* Zn<sub>2</sub>PF (P-6m2, no. 187): DFT-LDA heat of formation -0.88 eV/atom
* zinc-blende InP (F-43m, no. 216), -1% biaxial strain in the (001) plane: DFT (PBEsol) computed minimum direct band gap 0.397 eV; vs measured: unstrained InP (F-43m): band gap 1.35 eV (300 K)
* Ni<sub>7</sub>PdGe<sub>7</sub>Si (Pm, no. 6), +1.6% biaxial strain in the (001) plane: SevenNet-l3i5 (machine-learned potential) volume per atom 13.9 Å3/atom
* NbTaC<sub>2</sub> (P-6m2, no. 187), +1.6% biaxial strain in the (0001) plane: SevenNet-l3i5 (machine-learned potential) (remark: without LO-TO splitting) highest Γ-point phonon frequency 595 1/cm